Computed values

r²SCAN+rVV10 run on r-BN [R3m, No. 160] (remark: doubtful) finished: lattice thermal conductivity parallel to c (300 K) = 7.909 W/mK; vs experiment: BN (hexagonal (α-BN), P63/mmc): thermal conductivity 2.9 W/(m K) (along c)
PBEsol run on ordered Mg0.5Cd0.25Zn0.25O [R3m, No. 160] (remark: doubtful) finished: lattice thermal conductivity parallel to c (300 K) = 3.170 W/mK
r2SCAN run on LaAlCO [P6_3mc, No. 186] (remark: doubtful: two programs disagree under PBEsol) finished: lattice thermal conductivity parallel to c (300 K) = 10.61 W/mK
PBEsol run on AlBN2 [R3m, No. 160], at p = 6 GPa (remark: doubtful) finished: lattice thermal conductivity parallel to c (300 K) = 54.24 W/mK